Simulation summary

Compound  Case  Theory  Remark  Dissociation energy at 0 K [eV]
the gas-phase dissociation pyrrolidine⁺ → C4H8N (SMILES [CH]1CCCN1) + H⁺  -  ωB97M-V//ωB97X-D3(BJ)  not checked against measurements  9.37
gas-phase dissociation TiCl3(OPh)⁻ → TiCl2(OPh)⁻ + Cl  -  ωB97M-V//ωB97X-D3(BJ)  not checked against measurements  4.70
the gas-phase dissociation NbOCl2⁺ → NbCl2⁺ + O  -  ωB97M-V//ωB97X-D3(BJ)  not checked against measurements  6.51
the gas-phase dissociation Mo(O)Me⁺ → MoMe + O⁺  -  ωB97M-V//ωB97X-D3(BJ)  not checked against measurements  12.25
the gas-phase dissociation SiHBr2I⁻ → SiHBrI + Br⁻  -  ωB97M-V//ωB97X-D3(BJ)  not checked against measurements  1.73
the gas-phase dissociation PdCp(allyl)⁺ → PdCp⁺ + allyl  -  ωB97M-V//ωB97X-D3(BJ)  not checked against measurements  2.87
MoCl<sub>5</sub>⁺ + Cl dissociation channel of the isolated, rearranged MoCl<sub>6</sub>⁺ ion  -  ωB97M-V//ωB97X-D3(BJ)  not checked against measurements; far from the other functionals  1.66
the gas-phase dissociation RhCp(CO)(PH3)⁻ → RhCp(CO)⁻ + PH3  -  ωB97M-V//ωB97X-D3(BJ)  not checked against measurements  0.63
the gas-phase dissociation Ir(OH)⁻ → Ir⁻ + OH  -  ωB97M-V//ωB97X-D3(BJ)  not checked against measurements; a ground state's spin is unsure  3.13
gas-phase dissociation Mo(NtBu)Cl⁻ → MoCl + NtBu⁻  -  ωB97M-V//ωB97X-D3(BJ)  not checked against measurements  5.59
gas-phase dissociation InCl2(NEt2)⁺ → InCl(NEt2) + Cl⁺  -  ωB97M-V//ωB97X-D3(BJ)  not checked against measurements; the ion is at best metastable  8.96
gas-phase fragmentation of the Sc(NH<sub>2</sub>)<sub>3</sub>⁻ anion to Sc(NH<sub>2</sub>)<sub>2</sub>⁻ and neutral NH<sub>2</sub>  -  ωB97M-V//ωB97X-D3(BJ)  not checked against measurements; the ion is at best metastable  3.72
gas-phase dissociation Rh(MeCp)(cod)⁻ → Rh(MeCp)⁻ + cod  cod: 1,5-cyclooctadiene  ωB97M-V//ωB97X-D3(BJ)  not checked against measurements; the ion is at best metastable  2.65
gas-phase dissociation VCl3(NMe2)⁺ → VCl2(NMe2)⁺ + Cl  -  ωB97M-V//ωB97X-D3(BJ)  not checked against measurements; the double hybrid and the other functionals disagree; spin-contaminated  2.78
dissociation of WCl<sub>2</sub>Br<sub>2</sub>⁻ into WCl<sub>2</sub>Br⁻ and Br in the gas phase  -  ωB97M-V//ωB97X-D3(BJ)  not checked against measurements  3.56
the gas-phase dissociation FeBr(CO)⁻ → Fe(CO) + Br⁻  -  ωB97M-V//ωB97X-D3(BJ)  not checked against measurements; spin-contaminated; a ground state's spin is unsure  2.57